formula & system & theory & remark & k_t² [%] \\
\hline
wurtzite-structure AlN containing 4.17 at.% calcium and 2.08 at.% vanadium relative to total cations & cell and ions relaxed to zero stress, single Al45Ca2VN48 SQS cell & LDA & the same calculation in r2SCAN+rVV10 missed its lab check & 8.6 \\
wz-GaN with a cation-site Sc concentration of 20.8% & cell and ions relaxed to zero stress, single Ga38Sc10N48 SQS cell & PBEsol & not checked against measurements & 5.0 \\
wz-GaN with a cation-site La concentration of 33.3% & (0001) film, ε_xx = ε_yy = +1%, single SQS cell (Ga32La16N48) & PBEsol & not checked against measurements & 4.6 \\
wz-AlN with a cation-site In concentration of 33.3% & (0001) film, ε_xx = ε_yy = -2%, single SQS cell (Al32In16N48) & LDA & the same calculation in r2SCAN+rVV10 missed its lab check & 3.1 \\
wurtzite GaN with Sc on 8.33% of the cation sites & (0001) film at +1% biaxial strain, one quasi-random Ga44Sc4N48 cell & r2SCAN & not checked against measurements & 3.5 \\
wurtzite-structure GaN containing 16.7 at.% calcium and 16.7 at.% hafnium relative to total cations & cell and ions relaxed to zero stress, single Ga32Ca8Hf8N48 SQS cell & r²SCAN+rVV10 & not checked against measurements & 7.1 \\
layer-ordered wurtzite GaN with Sc on 16.7% of cation sites, filling one basal plane after the next adjacent one & Ga40Sc8N48 cell at its equilibrium lattice parameters & r²SCAN+rVV10 & not checked against measurements & 2.2 \\
wurtzite-structure AlN containing 8.33 at.% magnesium and 8.33 at.% hafnium relative to total cations & (0001) film, ε_xx = ε_yy = -3%, single SQS cell (Al40Mg4Hf4N48) & r2SCAN & the same calculation in r2SCAN+rVV10 missed its lab check & 4.3 \\
wurtzite Al0.75Sc0.25N:Si with 12.5% cation-site substitution and 4.17% of cation sites vacant for charge compensation & cell and ions relaxed to zero stress, single Al28Sc12Si6N48 SQS cell & PBEsol & the same calculation in r2SCAN+rVV10 missed its lab check & 16.7 \\
wurtzite-structure AlN containing 8.33 at.% magnesium and 8.33 at.% silicon relative to total cations & (0001) film, ε_xx = ε_yy = -3%, single SQS cell (Al40Mg4Si4N48) & r²SCAN+rVV10 & this method missed its lab check & 2.7 \\
wz-Zn0.67Mg0.33O with 4.17% of the O sites vacant and no compensating defects & cell and ions relaxed to zero stress, single Zn32Mg16O46 SQS cell & LDA & not checked against measurements & 12.3 \\
wurtzite-structure AlN containing 16.7 at.% calcium and 16.7 at.% titanium relative to total cations & (0001) film, ε_xx = ε_yy = +1%, single SQS cell (Al32Ca8Ti8N48) & r2SCAN & the same calculation in r2SCAN+rVV10 missed its lab check & 8.8 \\
wurtzite GaN with Ca on 4.17% of the cation sites and Si on 4.17% of the cation sites & stress-free, one quasi-random Ga44Ca2Si2N48 cell & HSE06 & not checked against measurements & 1.8 \\
wurtzite-structure Al0.67Sc0.33N containing 2.08 at.% zinc and 2.08 at.% silicon relative to total cations & cell and ions relaxed to zero stress, single Al30Sc16SiZnN48 SQS cell & LDA & the same calculation in r2SCAN+rVV10 missed its lab check & 25.9 \\
wurtzite AlN with Ca on 8.33% of the cation sites and Hf on 8.33% of the cation sites & (0001) film at +3% biaxial strain, one quasi-random Al40Ca4Hf4N48 cell & r²SCAN+rVV10 & this method missed its lab check & 21.5 \\
wurtzite-structure AlN containing 16.7 at.% calcium and 16.7 at.% zirconium relative to total cations & (0001) film, ε_xx = ε_yy = +3%, single SQS cell (Al32Ca8Zr8N48) & r²SCAN+rVV10 & this method missed its lab check & 23.1 \\
wurtzite ZnO with Si on 4.17% of the cation sites and compensating vacancies on 4.17% of the cation sites & stress-free, one quasi-random Zn44Si2O48 cell & r²SCAN+rVV10 & not checked against measurements & 8.4 \\
wurtzite-structure AlN containing 8.33 at.% lithium and 8.33 at.% tantalum relative to total cations & cell and ions relaxed to zero stress, single Al40Li4Ta4N48 SQS cell & PBEsol & the same calculation in r2SCAN+rVV10 missed its lab check & 17.0 \\
wurtzite Al0.67Sc0.33N with Ca on 8.33% of the cation sites and Si on 8.33% of the cation sites & stress-free, one quasi-random Al24Sc16Si4Ca4N48 cell & HSE06 & the same calculation in r2SCAN+rVV10 missed its lab check & 19.8 \\
wurtzite Ga0.75Sc0.25N with Y on 12.5% of the cation sites & stress-free, one quasi-random Ga30Sc12Y6N48 cell & HSE06 & not checked against measurements & 15.2 \\
wurtzite-structure GaN containing 16.7 at.% zinc and 16.7 at.% tin relative to total cations & cell and ions relaxed to zero stress, single Ga32Zn8Sn8N48 SQS cell & r²SCAN+rVV10 & not checked against measurements & 2.4 \\
wurtzite-structure AlN containing 8.33 at.% strontium and 8.33 at.% hafnium relative to total cations & cell and ions relaxed to zero stress, single Al40Sr4Hf4N48 SQS cell & r²SCAN+rVV10 & this method missed its lab check & 6.8 \\
wz-Al0.75Sc0.25N with a cation-site La concentration of 8.33% & (0001) film, ε_xx = ε_yy = +1%, single SQS cell (Al32Sc12La4N48) & LDA & the same calculation in r2SCAN+rVV10 missed its lab check & 21.2 \\
wurtzite Al0.67Sc0.33N with La on 8.33% of the cation sites & (0001) film at -1% biaxial strain, one quasi-random Al28Sc16La4N48 cell & r2SCAN & the same calculation in r2SCAN+rVV10 missed its lab check & 12.9 \\
wz-AlN with a cation-site Lu concentration of 25% & cell and ions relaxed to zero stress, single Al36Lu12N48 SQS cell & HSE06 & the same calculation in r2SCAN+rVV10 missed its lab check & 13.4 \\
wz-ZnO with a cation-site Be concentration of 4.17% & cell and ions relaxed to zero stress, single Zn46Be2O48 SQS cell & r2SCAN & not checked against measurements & 7.4 \\
wurtzite Zn0.67Mg0.33O:La with 12.5% cation-site substitution and 6.25% of cation sites vacant for charge compensation & cell and ions relaxed to zero stress, single Zn23Mg16La6O48 SQS cell & PBEsol & not checked against measurements & 9.8 \\
wurtzite AlN with Zn on 16.7% of the cation sites and Zr on 16.7% of the cation sites & (0001) film at +3% biaxial strain, one quasi-random Al32Zn8Zr8N48 cell & r2SCAN & the same calculation in r2SCAN+rVV10 missed its lab check & 22.1 \\
wurtzite-structure AlN containing 8.33 at.% zinc and 8.33 at.% zirconium relative to total cations & (0001) film, ε_xx = ε_yy = +3%, single SQS cell (Al40Zn4Zr4N48) & r²SCAN+rVV10 & this method missed its lab check & 19.1 \\
wurtzite Al0.75Sc0.25N with Zr on 6.25% of the cation sites and compensating vacancies on 2.08% of the cation sites & stress-free, one quasi-random Al32Sc12Zr3N48 cell & r2SCAN & the same calculation in r2SCAN+rVV10 missed its lab check & 19.2 \\
wz-GaN with a cation-site Gd concentration of 8.33% & (0001) film, ε_xx = ε_yy = +2%, single SQS cell (Ga44Gd4N48) & LDA & not checked against measurements & 5.6 \\
wz-ZnO with a cation-site Be concentration of 25% & (0001) film, ε_xx = ε_yy = +2%, single SQS cell (Zn36Be12O48) & r²SCAN+rVV10 & not checked against measurements & 10.9 \\